r²SCAN-D4//ωB97X-D3(BJ) run on F atom loss from gaseous InHF to form InH (remark: not checked against measurements) finished: bond dissociation energy at 0 K = 3.82 eV
B2GP-PLYP-D3(BJ)//ωB97X-D3(BJ) run on gas-phase NS homolysis to N and S (remark: not checked against measurements) finished: bond dissociation energy at 0 K = 4.66 eV
ωB97M-V//ωB97X-D3(BJ) run on gas-phase dissociation HfCl(OMe)2 → Hf(OMe)2 + Cl (remark: not checked against measurements) finished: bond dissociation energy at 0 K = 5.01 eV
r²SCAN-D4//ωB97X-D3(BJ) run on F atom loss from gaseous SiFI₂ to form SiI₂ (remark: not checked against measurements) finished: bond dissociation energy at 0 K = 4.91 eV
PBE0-D3(BJ)//ωB97X-D3(BJ) run on the gas-phase dissociation GaCl2(OSiMe3) → GaCl(OSiMe3) + Cl (remark: not checked against measurements) finished: bond dissociation energy at 0 K = 4.17 eV
ωB97M-V//ωB97X-D3(BJ) run on F atom loss from gaseous AlF(NH₂)₂ to form Al(NH₂)₂ (remark: not checked against measurements) finished: bond dissociation energy at 0 K = 6.95 eV
r²SCAN-D4//ωB97X-D3(BJ) run on gas-phase dissociation MeCH=NH → CH2CHNH + H, parent molecule: ethanimine (remark: not checked against measurements) finished: bond dissociation energy at 0 K = 3.64 eV
CCSD(T)//ωB97X-D3(BJ) run on Br atom loss from gaseous SnBr₃ to form SnBr₂ (remark: not checked against measurements) finished: bond dissociation energy at 0 K = 1.36 eV